aqueous [Bi(NH2OH)2(H2O)6]³⁺, distorted dodecahedral, singlet, ligand bound by 2 O on N, protonated at amine N ×2; ligand, in any protonation state: hydroxylamine; B3LYP-D4/C-PCM with no outer waters; shortest bond length from Bi to the ligand's O on N: 2.272 Å; longest bond length from Bi to the ligand's O on N: 2.32 Å; distance from Bi to the nearest coordinated water oxygen: 2.501 angstrom; maximum Bi–O(water) bond length: 2.749 angstrom